Formula & Symmetry & Case & Theory & Result \\
\hline
Sc$_3$Zr$_2$TiCo$_6$ & No. 65 & - & DFT (PBEsol) & volume 14.7 Å³/atom \\
RbLiHgSe$_2$ & No. 119 & - & DFT (PBEsol) & calculated minimum direct energy gap 0.665 eV \\
Y$_2$HfN$_3$ & No. 139 & - & HISS & calculated band gap E$_g$ 0.00 eV \\
Mg5CdPt4Au2 & I4/mmm & at 10 GPa & DFT (r2SCAN) & mean density of states in a window of roughly ±0.4 eV centred on E$_F$ 0.221 states/eV per atom \\
CdTiTa & No. 129 & - & DFT (r2SCAN) & out-of-plane (c-axis) ρλ product 68.11 10⁻¹⁶ Ω m² \\
YCuIn$_5$ & No. 123 & - & LAK & mean density of states in a window of roughly ±0.2 eV centred on E$_F$ 0.350 states/eV per atom \\
Mg2ZnO3 & I4/mmm & - & DFT (PBEsol) & volume 9.5 Å³/atom \\
In3GaS3Se3 & R3 & -3% biaxial strain in the (0001) plane & SOGGA & strain energy per atom 19.22 meV atom⁻¹; ⟨σ$_∥$⟩ (tension positive) -4.643 GPa \\